DFT results

Calculations on the (10-13) surface plane of trigonal LaMg2P2 in P-3m1, no. 164 with DFT-PBEsol yield a γ_surf of 0.85 J/m2. With DFT-r2SCAN, we obtain for the (10-10) surface of HfZr7 in P-6m2 a γ_surf of 1.82 J/m2. Calculations on the (011) surface plane of triclinic CsAs2Te4 in P-1, no. 2 with r2SCAN+rVV10 yield a γ_surf of 0.25 J/m2. Calculations on the (001) surface plane of orthorhombic Ca3GeO in Pnma, no. 62 with DFT-r2SCAN yield a γ_surf of 0.83 J/m2.